First-principles data

* NbTiRu2O8 [P2/m]: DFT (PBE) DOS within ~0.4 eV of EF 0.669 states/eV per atom
* Si₂GeSn [Cm, #8], -1.2% axial strain in the [100] direction: DFT (PBE) DOS within ~0.4 eV of EF 0.113 states/eV per atom, strain energy 1.189 meV per atom, σ_uniaxial (tensile > 0) -1.292 GPa
* Pt₄Pd₃NiSi₈ [Pm, #6]: DFT (PBEsol) DOS within ~0.4 eV of EF 0.260 states/eV per atom
* HfTi5N6 [P-1], -2.4% biaxial strain in the (100) plane: r2SCAN meta-GGA DOS within ~0.4 eV of EF 0.375 states/eV per atom, strain energy 25.75 meV per atom, mean biaxial stress (tension positive) -18.78 GPa
* NaLiSn4O6 [P-3m1], on the lattice of NaLiTi4O6: DFT-LDA (remark: doubtful) DOS within ~0.4 eV of EF 0.281 states/eV per atom
* RbCuF₃ [Pm3̄m, #221]: DFT-LDA DOS within ~0.4 eV of EF 0.337 states/eV per atom
* MnPt₃ [P4/mmm, #123]: DFT (PBE) (remark: not the ground state) DOS within ~0.4 eV of EF 0.877 states/eV per atom, largest atomic spin magnetic moment 3.734 Bohr magnetons; vs experiment: MnPt3 (Pm-3m): ordered moment = 3.6 μB (for Mn)
* Fe5ZnO8 [F-43m]: vdW-DF-C09 DOS within ~0.4 eV of EF 0.613 states/eV per atom, spin polarization around the Fermi energy -28.65 %, largest atomic spin magnetic moment 3.731 Bohr magnetons
* Ta₃Al₃C₅ [P6₃/mmc, #194], -1% axial strain in the [11̄00] direction: DFT (PBEsol) DOS within ~0.4 eV of EF 0.255 states/eV per atom, strain energy 1.403 meV per atom, σ_uniaxial (tensile > 0) -3.704 GPa
* Hf₄ZrNbN₆ [P3m1, #156], biaxially strained by +3% in the (0001) plane: SCAN DOS within ~0.4 eV of EF 0.314 states/eV per atom
* SnSe₂, two-dimensional crystal, with the lattice vectors of WSe₂: DFT (PBE) DOS within ~0.4 eV of EF 0.490 states/eV per atom
* Co4NiSi10 [R-3m]: DFT (PBEsol) DOS within ~0.4 eV of EF 0.271 states/eV per atom
* CuGe₂N₃ [Cmc2₁, #36], -2.4% (001) biaxial strain, out-of-plane dimension fixed: revPBE+D3(BJ) DOS within ~0.4 eV of EF 0.031 states/eV per atom
* ZrGe2SiSe8 [C2/m]: r2SCAN meta-GGA DOS within ~0.4 eV of EF 0.246 states/eV per atom
* VZr₇N₈ [P3̄m1, #164], with the lattice vectors of VMo₇N₈: optB88-vdW DOS within ~0.4 eV of EF 0.416 states/eV per atom, spin polarization around the Fermi energy 1.52 %, largest atomic spin magnetic moment 0.789 Bohr magnetons
* Tl₄GaAlSb₆ [Pm, #6]: r2SCAN meta-GGA (remark: doubtful) DOS within ~0.4 eV of EF 0.078 states/eV per atom
* Ni₄Au₃Ag₂Sn₃ [P3̄m1, #164], with the lattice vectors of Pd₄Au₃Ag₂Sn₃: DFT (PBEsol) DOS within ~0.4 eV of EF 0.579 states/eV per atom
* SbBN₂ [P3m1, #156]: rev-vdW-DF2 DOS within ~0.4 eV of EF 0.201 states/eV per atom
* HfTi₃Si₄ [P2₁/m, #11]: DFT (PBE) DOS within ~0.4 eV of EF 0.400 states/eV per atom
* Ti₈C₅ [R3̄m, #166], at p = 8 GPa: DFT (PBEsol) DOS within ~0.4 eV of EF 0.487 states/eV per atom
* pyrite-type PtSb₂, biaxially strained by +3% in the (001) plane: DFT (PBE) DOS within ~0.4 eV of EF 0.266 states/eV per atom, strain energy 28.18 meV per atom, mean biaxial stress (tension positive) 5.936 GPa
* In2AlN2As [Pm], +1.6% biaxial strain in the (010) plane, other dimensions held: DFT (PBEsol) DOS within ~0.4 eV of EF 0.138 states/eV per atom, strain energy 6.164 meV per atom, mean biaxial stress (tension positive) 3.370 GPa
* Mg₃Ru₂ [P4₁32, #213], biaxially strained by -1% in the (001) plane: DFT (PBE) DOS within ~0.4 eV of EF 0.520 states/eV per atom, strain energy 1.820 meV per atom, mean biaxial stress (tension positive) -1.686 GPa
* TiMoTe₄ [P3̄m1, #164], biaxially strained by -3% in the (0001) plane: revTPSS DOS within ~0.4 eV of EF 0.537 states/eV per atom